{"formula": "Rh3Ir2Pt", "sg": "P4/mmm, no. 123", "xc": "r²SCAN", "product of resistivity and electron mean free path along the least favourable axis [×10⁻¹⁶ Ω m²]": 5.82}
{"formula": "LaAu2Ge2", "sg": "P4/nmm, no. 129", "xc": "r²SCAN", "product of resistivity and electron mean free path along the least favourable axis [×10⁻¹⁶ Ω m²]": 34.0}
{"formula": "TiCu2Zn", "sg": "P4/mmm, no. 123", "xc": "r²SCAN", "product of resistivity and electron mean free path along the least favourable axis [×10⁻¹⁶ Ω m²]": 9.80, "spin polarization P of the electric current [%]": 0.0}
{"formula": "Ag4SiTe5", "sg": "I4, no. 79", "xc": "r²SCAN+rVV10", "product of resistivity and electron mean free path along the least favourable axis [×10⁻¹⁶ Ω m²]": 27.6}
{"formula": "Pd5Au6Sn", "sg": "Immm, no. 71", "xc": "r²SCAN", "product of resistivity and electron mean free path along the least favourable axis [×10⁻¹⁶ Ω m²]": 14.2}
{"formula": "Cu5AgAl2", "sg": "Pbam", "xc": "r²SCAN", "product of resistivity and electron mean free path along the least favourable axis [×10⁻¹⁶ Ω m²]": 8.37}
{"formula": "SrFeSi", "sg": "P4/nmm, no. 129", "xc": "r²SCAN+rVV10", "product of resistivity and electron mean free path along the least favourable axis [×10⁻¹⁶ Ω m²]": 79.7}
{"formula": "Y2Pd4SnGe3", "sg": "P-4m2, no. 115", "xc": "r²SCAN", "product of resistivity and electron mean free path along the least favourable axis [×10⁻¹⁶ Ω m²]": 15.5}
{"formula": "LaRh4Sn6", "sg": "I-42m, no. 121", "xc": "r²SCAN", "product of resistivity and electron mean free path along the least favourable axis [×10⁻¹⁶ Ω m²]": 54.5}
{"formula": "CeAlSi2", "sg": "P-3m1, no. 164", "xc": "r²SCAN", "product of resistivity and electron mean free path along the least favourable axis [×10⁻¹⁶ Ω m²]": 105}
{"formula": "La2MgPd", "sg": "P4/mmm, no. 123", "xc": "r²SCAN", "product of resistivity and electron mean free path along the least favourable axis [×10⁻¹⁶ Ω m²]": 18.9}
{"formula": "SrLa3V4O16", "sg": "P-4m2, no. 115", "xc": "r²SCAN", "product of resistivity and electron mean free path along the least favourable axis [×10⁻¹⁶ Ω m²]": 95.4, "spin polarization P of the electric current [%]": -99}
{"formula": "Ti3VIr2", "sg": "Pmmm, no. 47", "xc": "r²SCAN", "product of resistivity and electron mean free path along the least favourable axis [×10⁻¹⁶ Ω m²]": 25.5}
{"formula": "Co6Zn2CN", "sg": "P4/mmm, no. 123", "xc": "r²SCAN", "product of resistivity and electron mean free path along the least favourable axis [×10⁻¹⁶ Ω m²]": 16.5, "spin polarization P of the electric current [%]": 18}
{"formula": "Ca3ZnIn", "sg": "Cmcm, no. 63", "xc": "r²SCAN", "product of resistivity and electron mean free path along the least favourable axis [×10⁻¹⁶ Ω m²]": 20.8}
{"formula": "La2Rh4ZnSb3", "sg": "P-4m2", "xc": "r²SCAN", "product of resistivity and electron mean free path along the least favourable axis [×10⁻¹⁶ Ω m²]": 52.4}
{"formula": "Ba4ZnBi4", "sg": "P42/nmc", "xc": "r²SCAN+rVV10", "product of resistivity and electron mean free path along the least favourable axis [×10⁻¹⁶ Ω m²]": 36.7}
{"formula": "TaPd12Au3", "sg": "P4/mmm, no. 123", "xc": "r²SCAN", "product of resistivity and electron mean free path along the least favourable axis [×10⁻¹⁶ Ω m²]": 19.2, "spin polarization P of the electric current [%]": 3}
{"formula": "Pt12Ga3Ge", "sg": "P4/mmm, no. 123", "xc": "r²SCAN", "product of resistivity and electron mean free path along the least favourable axis [×10⁻¹⁶ Ω m²]": 21.9}
{"formula": "Ba3Sr7Ca2", "sg": "Cmmm, no. 65", "xc": "r²SCAN", "product of resistivity and electron mean free path along the least favourable axis [×10⁻¹⁶ Ω m²]": 351, "spin polarization P of the electric current [%]": 9}
{"formula": "La2ScPt3Al4", "sg": "P-4m2", "xc": "r²SCAN", "product of resistivity and electron mean free path along the least favourable axis [×10⁻¹⁶ Ω m²]": 54.5}
{"formula": "ScRhAu2", "sg": "P4/mmm, no. 123", "xc": "r²SCAN", "product of resistivity and electron mean free path along the least favourable axis [×10⁻¹⁶ Ω m²]": 49.8}
{"formula": "La3Pt5Si", "sg": "Imma, no. 74", "xc": "r²SCAN", "product of resistivity and electron mean free path along the least favourable axis [×10⁻¹⁶ Ω m²]": 33.2}
{"formula": "PdAgSn", "sg": "P4/nmm, no. 129", "xc": "r²SCAN", "product of resistivity and electron mean free path along the least favourable axis [×10⁻¹⁶ Ω m²]": 12.7}
{"formula": "Cu2TiSn", "sg": "P63/mmc, no. 194", "xc": "r²SCAN", "product of resistivity and electron mean free path along the least favourable axis [×10⁻¹⁶ Ω m²]": 41.7}
{"formula": "Y3Ag8", "sg": "C2/m, no. 12", "xc": "r²SCAN", "product of resistivity and electron mean free path along the least favourable axis [×10⁻¹⁶ Ω m²]": 27.0}
{"formula": "Sr2YCu4O8", "sg": "Cmmm, no. 65", "xc": "r²SCAN", "product of resistivity and electron mean free path along the least favourable axis [×10⁻¹⁶ Ω m²]": 366}
{"formula": "NiRh6Al5", "sg": "Cmmm", "xc": "r²SCAN", "product of resistivity and electron mean free path along the least favourable axis [×10⁻¹⁶ Ω m²]": 56.0}
{"formula": "PtAg6Au", "sg": "P4/mmm, no. 123", "xc": "r²SCAN", "product of resistivity and electron mean free path along the least favourable axis [×10⁻¹⁶ Ω m²]": 13.5}
{"formula": "NbRhGe", "sg": "Pnma, no. 62", "xc": "r²SCAN", "product of resistivity and electron mean free path along the least favourable axis [×10⁻¹⁶ Ω m²]": 68.2}
{"formula": "Sc6RhPd2", "sg": "Immm, no. 71", "xc": "r²SCAN", "product of resistivity and electron mean free path along the least favourable axis [×10⁻¹⁶ Ω m²]": 42.1, "spin polarization P of the electric current [%]": -28}
{"formula": "DyCoSi2", "sg": "Cmcm", "xc": "r²SCAN", "product of resistivity and electron mean free path along the least favourable axis [×10⁻¹⁶ Ω m²]": 34.4}